Computed values

Crystal & System & Method & Remark & ΔI$_{IR}$ gained per cell (equal-height single line) [km/mol] \\
\hline
β-Si$_3$N$_4$(0001) functionalized with NH$_2$ at 6.0/nm² and NH at 6.0/nm² & gain peak (mostly the bend of NH bonded to two Si; the lower in wavenumber of 2 such) in the infrared difference spectrum (after less before, reacting groups only, field normal to the surface, 20 cm-1 line width) of the step N-H* + Si(nPr)Cl3 → N-Si(nPr)Cl2* + HCl, slab model with a cell area of 1.5 nm² & r2SCAN+rVV10 & not checked against measurements; the product may have lower forms & 6.0 \\
clean alpha-Al$_2$O$_3$ (0001) & gain peak (mostly the antisymmetric deformation of CH3 bonded to Si; the higher in wavenumber of 2 such) in the infrared difference spectrum (after less before, reacting groups only, field normal to the surface, 20 cm-1 line width) of the step SiMe3(NMe2) → SiMe3* + NMe2*, slab model with a cell area of 1.4 nm² & r2SCAN+rVV10 & not checked against measurements; the product may have lower forms & 9.8 \\
α-cristobalite SiO2(101) with 4.9 single silanols per nm² & gain peak (mostly the C-H stretch of CH bonded to two C and Ru) in the infrared difference spectrum (after less before, reacting groups only, field normal to the surface, 20 cm-1 line width) of the step O-H* + RuCp2 → O-Ru(C5H5)* + CpH, 1.6 nm² cell & r2SCAN+rVV10 & not checked against measurements; the product may have lower forms & 1.9 \\
4H-SiC(11-20) surface with all other sites capped by H & gain peak (mostly the Si-H stretch of SiH3 bonded to C; the lower in wavenumber of 2 such) in the infrared difference spectrum (after less before, reacting groups only, field normal to the surface, 20 cm-1 line width) of the step SiH4(g) → SiH3* + H* (at two bonded surface atoms (bare Si and bare C)), slab model with a cell area of 1.1 nm² & r2SCAN+rVV10 & not checked against measurements; the product may have lower forms & 30 \\
bare Ru(0001) & gain peak (mostly the antisymmetric C-H stretch of CH3 bonded to C) in the infrared difference spectrum (after less before, reacting groups only, field normal to the surface, 20 cm-1 line width) of the step EtSH → SEt* + H* (EtSH dissociates at a bond to H), 1.0 nm² cell & r2SCAN+rVV10 & not checked against measurements; the product may have lower forms & 7.6 \\
hydrogen-terminated Ge(001) 2×1 surface & gain peak (mostly the Ge-H stretch of GeH bonded to two Ge) in the infrared difference spectrum (after less before, reacting groups only, field normal to the surface, 20 cm-1 line width) of the step H* + H* → H2(g) (with both atoms from the first of two neighbouring top atoms that aren't dimerised (GeH-H and GeH-H); each site atom also has an outer H), slab model with a cell area of 2.6 nm² & r2SCAN+rVV10 & not checked against measurements; this method's intensities are noisy on Si and Ge, and weak ones by twofold or more; the product may have lower forms & 12 \\
bare buckled-dimer Si(100)-p(2×2) surface & gain peak (mostly the rock of CH3 bonded to N) in the infrared difference spectrum (after less before, reacting groups only, field normal to the surface, 20 cm-1 line width) of the step Hf(NEtMe)4 → Hf(NEtMe)3* + NEtMe*, slab model with a cell area of 1.2 nm² & r2SCAN+rVV10 & not checked against measurements; this method's intensities are noisy on Si and Ge, and weak ones by twofold or more; the product may have lower forms & 6.9 \\
hydroxylated m-HfO$_2$(001) (7.6 μ-OH per nm²) & gain peak (mostly the O-H stretch of hydrogen-bonded OH bonded to two Hf; the higher in wavenumber of 2 such) in the infrared difference spectrum (after less before, reacting groups only, field normal to the surface, 20 cm-1 line width) of the step O-H* + HfCl4 → O-HfCl3* + HCl, slab model with a cell area of 1.1 nm² & r2SCAN+rVV10 & not checked against measurements; the product may have lower forms & 4.5 \\
clean Si0.5Ge0.5(001)-2×1 & gain peak (mostly the Si-H stretch of SiH bonded to two Ge and Si) in the infrared difference spectrum (after less before, reacting groups only, field normal to the surface, 20 cm-1 line width) of the step SiH2Cl2(g) → SiHCl2* + H* (at the two atoms of one dimer (bare Si and bare Si)), slab model with a cell area of 2.5 nm² & r2SCAN+rVV10 & not checked against measurements; this method's intensities are noisy on Si and Ge, and weak ones by twofold or more; the product may have lower forms & 9.1 \\